## AlAuSe$_2$ in P4$_2$/m
r2SCAN+rVV10 results
elastic stiffness C11: 23.5 GPa
elastic stiffness C12: 13.5 GPa
elastic stiffness C13: 10.0 GPa
elastic stiffness C33: 64.9 GPa
elastic stiffness C44: 6.5 GPa
elastic stiffness C66: 11.1 GPa

## B$_2$CaFeRu in I-4m2
DFT (r2SCAN) results
elastic stiffness C11: 236 GPa
elastic stiffness C12: 53.1 GPa
elastic stiffness C13: 28.7 GPa
elastic stiffness C33: 135 GPa
elastic stiffness C44: 30.8 GPa
elastic stiffness C66: 114 GPa

## InO$_6$ScTe in P-31c
DFT (r2SCAN) results
elastic stiffness C11: 303 GPa
elastic stiffness C12: 140 GPa
elastic stiffness C13: 107 GPa
elastic stiffness C33: 195 GPa
elastic stiffness C44: 78.8 GPa
elastic stiffness C15: 0.1 GPa

## La8YMg2 in C2/m
DFT (r2SCAN) results
elastic stiffness C11: 52.3 GPa
elastic stiffness C12: 20.9 GPa
elastic stiffness C13: 7.8 GPa
elastic stiffness C22: 47.5 GPa
elastic stiffness C23: 11.9 GPa
elastic stiffness C33: 59.4 GPa

## BaCaPt$_2$Sn$_4$ in Amm2
DFT (r2SCAN) results
elastic stiffness C44: 18.5 GPa
elastic stiffness C55: 16.2 GPa
elastic stiffness C66: 53.3 GPa

## Al$_2$Au$_4$La$_3$ in C2/m
DFT (r2SCAN) results
elastic stiffness C46: -17.4 GPa

## Se$_5$Sr$_6$Te in C2/m
r2SCAN+rVV10 results
elastic stiffness C11: 81.3 GPa
elastic stiffness C12: 22.2 GPa
elastic stiffness C13: 30.2 GPa
elastic stiffness C22: 81.2 GPa
elastic stiffness C23: 30.1 GPa
elastic stiffness C33: 73.4 GPa

## Ca$_3$Ga$_3$Zn in C2/m
DFT (r2SCAN) results
elastic stiffness C46: 4.1 GPa

## BiB4O6(OH)3 in P-1
r2SCAN+rVV10 results
elastic stiffness C44: 24.9 GPa
elastic stiffness C55: 30.3 GPa
elastic stiffness C66: 31.7 GPa
elastic stiffness C14: 9.1 GPa
elastic stiffness C15: -19.9 GPa
elastic stiffness C16: -17.3 GPa

## aluminium phosphate in I-4
DFT (r2SCAN) results
elastic stiffness C11: 69.1 GPa
elastic stiffness C12: -28.6 GPa
elastic stiffness C13: 14.6 GPa
elastic stiffness C33: 66.8 GPa
elastic stiffness C44: 18.3 GPa
elastic stiffness C66: 23.5 GPa

## Al$_4$Ba$_2$SnZn$_3$ in P-4m2
DFT (r2SCAN) results
elastic stiffness C11: 88.1 GPa
elastic stiffness C12: 27.1 GPa
elastic stiffness C13: 39.1 GPa
elastic stiffness C33: 84.8 GPa
elastic stiffness C44: 36.7 GPa
elastic stiffness C66: 34.4 GPa

## SrP15 in P-1
r2SCAN+rVV10 results
elastic stiffness C44: 16.3 GPa
elastic stiffness C55: 19.9 GPa
elastic stiffness C66: 35.4 GPa
elastic stiffness C14: -5.3 GPa
elastic stiffness C15: -3.6 GPa
elastic stiffness C16: 12.7 GPa

## AgPd(CO3)2 in P-1
DFT (r2SCAN) results
elastic stiffness C44: 21.0 GPa
elastic stiffness C55: 22.0 GPa
elastic stiffness C66: 39.9 GPa
elastic stiffness C14: -13.3 GPa
elastic stiffness C15: 6.2 GPa
elastic stiffness C16: -4.9 GPa

## C$_2$H$_{12}$BI$_3$N$_2$ in P2$_1$/m
r2SCAN+rVV10 results
elastic stiffness C44: 1.4 GPa
elastic stiffness C55: 10.6 GPa
elastic stiffness C66: 3.3 GPa
elastic stiffness C15: -1.6 GPa
elastic stiffness C25: 1.8 GPa
elastic stiffness C35: -9.1 GPa

## Cu$_3$Mn$_3$S$_8$ in R-3m
DFT (r2SCAN) results
elastic stiffness C11: 141 GPa
elastic stiffness C12: 58.8 GPa
elastic stiffness C13: 54.7 GPa
elastic stiffness C33: 150 GPa
elastic stiffness C44: 26.3 GPa
elastic stiffness C14: 9.7 GPa

## Ir$_2$La$_4$Pt in I-42d
DFT (r2SCAN) results
elastic stiffness C11: 112 GPa
elastic stiffness C12: 46.1 GPa
elastic stiffness C13: 50.0 GPa
elastic stiffness C33: 112 GPa
elastic stiffness C44: 13.2 GPa
elastic stiffness C66: 11.1 GPa

## B$_2$GdK$_3$O$_6$ in Pnnm
DFT (r2SCAN) results
elastic stiffness C44: 56.3 GPa
elastic stiffness C55: 0.8 GPa
elastic stiffness C66: 0.4 GPa

## Ba$_3$PdSr in Pmn2$_1$
r2SCAN+rVV10 results
elastic stiffness C44: 3.2 GPa
elastic stiffness C55: 7.1 GPa
elastic stiffness C66: 6.9 GPa

## HfMnO$_{12}$S$_3$ in R3c
r2SCAN+U results
elastic stiffness C11: 90.1 GPa
elastic stiffness C12: 38.9 GPa
elastic stiffness C13: 72.3 GPa
elastic stiffness C33: 98.9 GPa
elastic stiffness C44: 48.8 GPa
elastic stiffness C14: -14.9 GPa

## gallium iodate in P6$_3$
DFT (r2SCAN) results
elastic stiffness C11: 80.1 GPa
elastic stiffness C12: 23.5 GPa
elastic stiffness C13: 29.4 GPa
elastic stiffness C33: 36.2 GPa
elastic stiffness C44: 23.2 GPa

## B$_2$CuNi$_2$ in P4/mbm
DFT (r2SCAN) results
elastic stiffness C11: 369 GPa
elastic stiffness C12: 195 GPa
elastic stiffness C13: 228 GPa
elastic stiffness C33: 289 GPa
elastic stiffness C44: 152 GPa
elastic stiffness C66: 106 GPa

## Zr2Se3 in Cc
DFT (r2SCAN) results
elastic stiffness C44: 51.0 GPa
elastic stiffness C55: 51.3 GPa
elastic stiffness C66: 42.1 GPa
elastic stiffness C15: -1.1 GPa
elastic stiffness C25: -1.2 GPa
elastic stiffness C35: -1.6 GPa

## B$_2$CoGeO$_6$ in R-3
r2SCAN+U results
elastic stiffness C15: 5.1 GPa

## InNi$_3$Te$_2$ in I4/mmm
DFT (r2SCAN) results
elastic stiffness C11: 117 GPa
elastic stiffness C12: 55.4 GPa
elastic stiffness C13: 56.1 GPa
elastic stiffness C33: 198 GPa
elastic stiffness C44: 37.2 GPa
elastic stiffness C66: 32.1 GPa